DFT results

PBEsol run on AsBa3Na3Sb2, film, in (10-10) orientation,, ~7 Å thick, indexed on the ordered crystal's axes, outermost Ba replaced by Sr finished: IP = 3.26 eV
PBEsol run on inverse Heusler AlFeMn2, (110) surface plane, thickness t = 4.0 Å (remark: doubtful) finished: magnetization M = 0.58 Bohr magnetons per atom
SOGGA run on Al3Cu2La [P6/mmm] finished: electronic density of states near the Fermi level (within about 0.4 eV) = 0.322 states/eV per atom
r2SCAN run on Ag7Cu2 [P-3m1], (10-11) surface plane, thickness t = 9.7 Å finished: vacuum work function = 4.18 eV
HSE06 run on Mg3Nb6O11 [P-3m1], lithium atom occupying a magnesium lattice site (Li_Mg) (4-fold site), 1 out of 9 (remark: doubtful: the k-mesh, or the interpolation on it, may be too coarse) finished: theoretical width of the largest electronic gap close to EF = 1.195 eV
PET-OMat-S (machine-learned potential) run on Au4Ag7Sb [C2/m], neutral Ag interstitial, 36-atom cell, from the pure elements finished: formation enthalpy = 2.10 eV
r2SCAN-L run on Cd8PbSe2SnTe8 [Cmmm] (remark: doubtful: it includes the strain energy of another functional's geometry) finished: formation energy referenced to the I4/mmm phases of SnCd4SeTe4 and PbCd4SeTe4 = -0.725 meV/atom
r2SCAN+SOC run on Au2Sn [I4/mmm], (101) surface plane, thickness t = 6.8 Å finished: vacuum work function = 4.49 eV
PBEsol run on AuHfN, film, in (010) orientation,, ~10 Å thick, indexed on the ordered crystal's axes, outermost Au replaced by Hg finished: mean nearest-neighbor separation = 2.323 Å, vertical height h between the lowest and highest atoms = 8.691 Å, distance from a substituted site to the nearest host atom in the film = 2.918 Å
PBEsol run on As8CdZn [P-1] finished: atomic volume = 22.6 Å^3/atom
PET-OMat-S (machine-learned potential) run on Cr3ScW2 [Cm] finished: vt (polycrystal) = 2.429 km s⁻¹, θD^el = 333.4 K
MACE-MPA-0 (machine-learned potential) run on Tl5Te2Br [I4/mcm], neutral Tl vacancy (12-fold site), 32-atom cell, from the pure elements (remark: doubtful: a label or description may not fit the structure that was computed) finished: formation enthalpy = 0.62 eV